Computed values

formula	theory	remark	static k value
glassy (SiO2)0.685(SrO)0.228(K2O)0.087	r2SCAN	a learned potential made the glass	6.96
glassy (SiO2)0.895(P2O5)0.105	r2SCAN	a learned potential made the glass	4.05
glassy (HfO2)0.75(Ta2O5)0.194(Al2O3)0.056	r2SCAN	a learned potential made the glass	17.2
glassy Ge50Si20Se30 (at.%)	r2SCAN	a learned potential made the glass	16.8
amorphous Al71B24Ti5 oxide	r2SCAN	a learned potential made the glass	7.82
glassy B0.5Y0.32Al0.18O1.091N0.273	r2SCAN	a learned potential made the glass	11.0
glassy (SiO2)0.883(Al2O3)0.117	r2SCAN	a learned potential made the glass	4.25
glassy (ZnO)0.52(SiO2)0.28(WO3)0.2	r2SCAN	a learned potential made the glass	9.26